- association complex formed by Hf(CH₃O)₄ and Zn(C₂H₅)₂ in the gas phase before they exchange ligands to yield Hf(C₂H₅)(CH₃O)₃ and Zn(C₂H₅)(CH₃O), singlet: ωB97X-D3(BJ) r(Zn–O) for the bond made in the reaction 2.47 angstrom, zinc-oxygen bond order from Mayer analysis for the bond that the reaction forms 0.08
- adsorbate-free Al(111) surface, ordered monolayer of the thiol C4H10S (R-SH → RS* + ½ H2, R = butyl): BEEF-vdW on rev-vdW-DF2 geometries (remark: not checked against measurements; a thicker slab binds a little more weakly; a small difference, which magnifies errors) energy change per molecule added on taking the packing density from 3.63 to 4.15 per nm² (negative if energy is released) -0.9 eV, energy change per molecule added on taking the packing density from 4.15 to 4.84 per nm² (negative if energy is released) -0.7 eV
- InP (indium phosphide), Inᵢ, net spin 0 μB at charge +3 and 1 μB at charge +2: HSE06 hybrid DFT (remark: such barriers missed their lab check, and real ones can be far lower) classical electron-capture energy barrier from the crossing of the configuration-coordinate curves, initial charge +3 0.65 eV, Marcus barrier height for electron trapping at the defect with charge +3 0.41 eV, E_b,p (classical, CC diagram, q = +2 before capture) 0.22 eV, E_b (Marcus), hole capture, q = +2 0.26 eV
- β-Si3N4(0001) with 6.0 NH2 and 6.0 NH per nm², reaction N-H* + SiH3(NsBu2) → N-SiH3* + HNsBu2 (first ligand exchange; NsBu2 = di-sec-butylamido), 1.50 nm² cell: r²SCAN+rVV10 final length of the Si-N bond formed in the reaction 1.71 angstrom
- BN (boron nitride) (F4̄3m), (Hᵢ + C_B) complex, charge -1, spin 1/2, about Cs symmetry, nucleus: B with 4 N at 1.53 to 1.57 Å, 2.21 Å from the atom with the most spin, mean of 2 alike: r²SCAN on HSE06 geometries (remark: this charge is never the stable one) ¹¹B quadrupolar coupling constant C_Q -0.24 MHz, Voronoi spin population of the atom 0.011 electrons
- initially clean Co(0001) after adsorption of 19.0 Cl atoms per nm², reaction 1/2 Cl2(g) → Cl(surface), 0.63 nm² cell: r²SCAN+rVV10 (remark: this method missed its lab check; a lower structure may exist; a rebuilt layer, which a real surface needn't reach) cumulative average reaction energy up to this coverage, starting from zero -1.78 eV, mean energy of reaction for raising the coverage from 14.3 per nm² to this value -1.50 eV
- amorphous indium hafnium zinc oxide (In:Hf:Zn = 3:1:2 in atomic ratio) with interstitial hydrogen, 145-atom sample no. 5: DD-PBE0 (remark: a learned potential made the glass; the activation energy is too high, to judge by measurements on In-Ga-Zn oxides) macroscopic migration barrier, highest saddle on the easiest long-range path minus deepest-site energy, q = +1 1.29 eV
- baddeleyite (zirconia), (Si_Zr + Ca_Zr) complex, charge -1, spin 1/2, about C1 symmetry, nucleus: O with 1 O at 2.13 Å and 3 Zr at 2.18 to 2.26 Å, with the most spin: HSE06 hybrid DFT (remark: this charge is never the stable one) PAW-sphere p spin population of the atom 0.550 electrons
- gaseous Cu(acac)(PMe3)⁺, doublet, cation of: (acetylacetonato)(trimethylphosphine)copper: ωB97X-D3(BJ) shortest distance from the central copper atom to a ligand oxygen atom 1.825 angstrom, longest Cu(center)–O(ligand) distance 1.882 angstrom, distance between the copper and phosphorus atoms 2.262 angstrom, O–Cu–O angle 99 °, smallest angle between Cu–O and Cu–P bonds at the same Cu atom 95 °, maximum O-Cu-P angle 166 °
- cleavage of CC(O)CHC(C)O* into CCCHC(C)O* and O* on Al/Cu-terminated η2-CuAl(001) (setting with b shortest and a longest): r²SCAN+rVV10//rev-vdW-DF2 (remark: not checked against measurements; the surface itself rearranges) surface reaction energy ΔE, each adsorbate in its own cell -0.66 eV
- Al₇BN₈ (Cm), Re_B, an ordered alloy: r²SCAN with HSE06 band edges (remark: spin-orbit coupling matters here, and is left out; less sure for a partly filled d or f shell; an unsure finite-size correction; the host's gap may be too narrow) ε(3+/2+) − E_v 0.55 eV, E_c − ε(3+/2+) 4.53 eV
- Ta adatom at a close-packed Ni(100) step: transition-state theory on r²SCAN+rVV10 with RPBE's prefactor (remark: this method missed its lab check on barriers; the adatom is metastable, as it's lower once it enters or rearranges the surface) rate constant k(25 °C) per path for hops along the step's lower edge 7300 s⁻¹, rate constant k(100 °C) per path for hops along the step's lower edge 380000 s⁻¹, rate constant k(250 °C) per path for hops along the step's lower edge 3.4e+07 s⁻¹, rate constant k(400 °C) per path for hops along the step's lower edge 4.1e+08 s⁻¹
- I-covered (5.2 atoms/nm²), Al/Sc-terminated Al₃Sc(111) surface with one H adatom added, 1.16 nm² cell: RPBE//rev-vdW-DF2 (remark: the same calculation in rev-vdW-DF2 missed its lab check on clean surfaces) ΔE_form, H₂(g) reference -0.17 eV, coverage-induced change in adsorption energy from the clean surface (positive if weaker) 0.13 eV
- rutile germanium dioxide, As_Ge, charge 0, spin 1/2, about D2h symmetry, nucleus: As with 6 O at 1.93 to 1.96 Å, part of the defect and with the most spin: DD-PBE0 on HSE06 geometries (remark: this charge is never the stable one; the sign means little, as η is near 1) ⁷⁵As nuclear quadrupole coupling constant -27.4 MHz
- gas-phase ligand exchange MoO2(acac)2 + SiH2Cl2 → MoO2(acac)Cl + SiH2ClOC(CH3)(CHC(CH3)(O)), acac: acetylacetonate: transition-state theory with Eckart tunneling on ωB97M-V//ωB97X-D3(BJ) (remark: not checked against measurements; part of the path wasn't followed, so the barrier may be higher) log₁₀[k_∞(100 °C)/(cm³ molec⁻¹ s⁻¹)] -28.0, log₁₀[k_∞(200 °C)/(cm³ molec⁻¹ s⁻¹)] -25.5, log₁₀[k_∞(300 °C)/(cm³ molec⁻¹ s⁻¹)] -23.8, log₁₀[k_∞(400 °C)/(cm³ molec⁻¹ s⁻¹)] -22.6
- CH₃N(CH₂)NH* → CH₃N(CH)NH* + H* on Pt(111): harmonic transition-state theory on rev-vdW-DF2 (remark: this method missed its lab check on barriers) lg(k_fwd/s⁻¹) at 200 °C 9.3, lg(k_fwd/s⁻¹) at 300 °C 10.3, lg(k_fwd/s⁻¹) at 400 °C 11.0, log₁₀(k_−1/s⁻¹), reverse step, per site with θ = 1 for each reacting adsorbate, T = 300 °C 7.7
- HfSiO₄ in non-crystalline form, reaction Si-O + CH3OH → Si-OCH3 + H-O of one molecule with one Si-O bond, at one 1.63 Å bond picked as typical, with the attacked Si bonded to 4 O, and the leaving O to 1 Si and 1 Hf at an angle of 137° to the bond: r²SCAN+rVV10 (remark: a learned potential made the glass; other bonds change too) zero-point energy correction to the pre-reaction complex energy (relative to the free gas and the empty glass) 0.12 eV
- diamond (carbon), (v_C + Be_C) complex, charge +1, spin 1/2, about Cs symmetry, nucleus: C with 3 C at 1.50 to 1.51 Å, 4.1 Å from the atom with the most spin: r²SCAN on HSE06 geometries (remark: may not be the lowest state of this charge; in a test radical the isotropic part was over 25% off the all-electron value) A_iso(¹³C) 96.8 MHz, anisotropic ¹³C HFC A_aniso (A∥ = A_iso + 2A_aniso) 30.4 MHz
- C-type (bixbyite) Y₂O₃(111) without adsorbates, surface Y atom (bonded to 5 O, and to F of the adsorbate; 1.2 Å below the adsorbate-free surface's top heavy atom) beside reacted hexafluoroacetylacetone (enol) (split into C5HF6O2 (on Y) and H (on O)), coverage 0.52 per nm²: PBEsol ΔSCF on r²SCAN+rVV10 geometries (remark: its lab check passed, but had no case like this; its calibration, in a metal, may not carry over; other products may be lower; less sure for a transition metal in a compound) Y 3d5/2 binding energy (referenced to the vacuum level of the adsorbate-free surface, calibrated to one measured line) 160.88 eV
- ferroelectric o-phase (Pca21) Hf₀.₅Zr₀.₅O₂ (001) layer between two grounded Ti-terminated TiN (111) contacts, 8 cation planes thick, ordered alloy, rock-salt TiN strained to fit the film, single domain, polarization counted from cubic fluorite, with Ge in place of all the outermost cations at its top interface, polarized away from the top interface: r²SCAN+rVV10 (remark: not checked against measurements; an interface reacted; the film became distorted at an interface) normal component of the electric field within the film (negative if directed against the polarisation) -10.7 MV/cm
- fluorinated monoclinic HfO2(-111), with 18.3 F per nm², Cl atom (in a molecule with no bond to the surface; bonded to 2 F) of intact adsorbed ClF3, coverage 0.76 per nm²: r²SCAN ΔSCF on r²SCAN+rVV10 geometries (remark: not checked against measurements; the surface is metastable, as it has a lower form; partly dissociated, with a bond stretched by over 18%; a bond of the surface opens; functionals disagree widely) Cl 2p3/2 initial-state shift vs. Cl bound to 3 F in ClF₃(g) 1.83 eV
- the gas-phase dissociative ionization e⁻ + Si(NH2)(NMe2)2 → Si(NMe2)2 + NH2⁺ + 2 e⁻: CCSD(T)//ωB97X-D3(BJ) (remark: not checked against measurements) thermochemical onset at 0 K 13.57 eV
- reaction Ni(EtCp)2(g) + 3 AlH3(N(CH3)3)(g) → NiAl3(s) + 2 EtCpH(g) + 3 N(CH3)3(g) + 7/2 H2(g), EtCpH: 1-ethylcyclopentadiene: RPBE//rev-vdW-DF2 (remark: this method missed its lab check, putting depositions too far uphill) electronic reaction energy ΔE_r -3.32 eV, Gibbs free energy change at 200 °C for gaseous reactants and products each at 1 bar -5.97 eV, Gibbs free energy change at 300 °C for gaseous reactants and products each at 1 bar -6.51 eV, Gibbs free energy change at 400 °C for gaseous reactants and products each at 1 bar -7.05 eV
- O_i near the Al₂O₃/In₀.₅Ga₀.₅As(001) interface with As termination, 0.2 Å into the In0.5Ga0.5As from interface 1, the upper As-terminated (001) face of In0.5Ga0.5As against Al2O3, bonded to 1 Al + 1 As at charge +2, bonded to 1 Al + 1 As at charge 0: HSE06 hybrid DFT (remark: one site in one model; one charge is only metastable; includes a wider rearrangement of the stack; this method missed its lab check) +2/+1 trap level above the In₀.₅Ga₀.₅As valence band edge -0.08 eV, depth of the (+2/+1) level below the In₀.₅Ga₀.₅As conduction band minimum 0.60 eV, defect level (+2/+1) above E_V of a-Al₂O₃ 3.99 eV, conduction band minimum of amorphous Al₂O₃ minus the (+2/+1) charge transition level 1.45 eV, +2/0 trap level above the In₀.₅Ga₀.₅As valence band edge -0.15 eV, depth of the (+2/0) level below the In₀.₅Ga₀.₅As conduction band minimum 0.66 eV
- anatase titanium dioxide (I4₁/amd), Bi_Ti, net spin 0 μB at charge +1 and 1 μB at charge 0: HISS (remark: one charge is never the lowest (negative U); the host also self-traps holes; such values missed their lab check) classical (Franck-Condon) emission energy for radiative hole capture at charge 0 2.44 eV
- reaction Rh(EtCp)(cod)* → Rh(cyclo[C(CHCH3)CHCHCHCH])(cod)* + H* on Rh(211) precovered with 7.3 CO per nm², 1.78 nm² cell, cod: 1,5-cyclooctadiene: harmonic transition-state theory on RPBE//rev-vdW-DF2 (remark: the barrier may be too high, as the path starts above the reactants' lowest state; may be too fast, as any rise to the separated fragments isn't counted; the reactant is unbound in this method, so this means little) lg(k_fwd/s⁻¹) at 200 °C -10.1, lg(k_fwd/s⁻¹) at 300 °C -6.2, lg(k_fwd/s⁻¹) at 400 °C -3.5
- (101) surface of α-cristobalite SiO₂ with 4.9 Q³ silanols/nm², band of the symmetric Ir-C stretch of CH bonded to two C and Ir (one mode per cell) at the reacting site after the step O-H* + Ir(MeCp)(chd) → O-Ir(chd)* + MeCpH (chd = 1,3-cyclohexadiene), 1.6 nm² cell: r²SCAN+rVV10 (remark: the product may have lower forms) mean bond distance of the stretching bonds 2.106 angstrom, longitudinal interatomic force constant (Cartesian IFC) of the bond 10.2 eV/Å², relative contribution of the named vibration to the band 79 %
- Al(C2H5)(EtCp) adsorbed on Al/Ru-terminated RuAl(110): rev-vdW-DF2 (remark: an adsorbate's ring lies on the surface, and has nearly left its metal; some starts fell apart, so it may be short-lived) total net Bader charge summed over the adsorbate atoms 0.07 e, adsorption-induced work function shift Δφ for a surface area of 1.77 nm² per adsorbate -0.50 eV, highest harmonic wavenumber of the adsorbate 3073 1/cm
- the reaction Al(CH3)3Cl* → Al(CH3)3* + Cl* on Al-terminated Ni2Al3(10-11): r²SCAN+rVV10//rev-vdW-DF2 (remark: this method puts whole depositions too far uphill) surface reaction energy ΔE, each adsorbate in its own cell -0.34 eV
- α-alumina, (La_Al + Ca_Al) complex, charge 0, spin 1/2, about C1 symmetry, nucleus: Al with 6 O at 1.86 to 1.99 Å, 1.86 Å from the atom with the most spin: PBEsol on HSE06 geometries (remark: the isotropic part lacks core polarization) isotropic component of the aluminum-27 hyperfine interaction -9.38 MHz, ²⁷Al anisotropic hyperfine constant b (A∥ = a + 2b) 0.58 MHz
- stack of MoS2, MoS2 and WS2 (bottom to top) in AbA BcB CaC stacking, sites lettered from the bottom, anions in capitals, strained to a common lattice: rev-vdW-DF2 (remark: not checked against measurements; this method probably binds layers somewhat too strongly) areal binding energy per interlayer interface 22.57 meV/Å²
- gas-phase dissociation Fe(dmbd)(CO)3 → Fe(dmbd)(CO)2 + CO, dmbd: 2,3-dimethylbutadiene: r²SCAN-D4//ωB97X-D3(BJ) (remark: not checked against measurements; the double hybrid and the other functionals disagree; a ground state's spin is unsure) bond strength (BDE, 0 K) 2.29 eV